Simulation summary

We ran PBEsol on Hf4W (I4/m) and found that its formation energy is 0.1 eV per atom.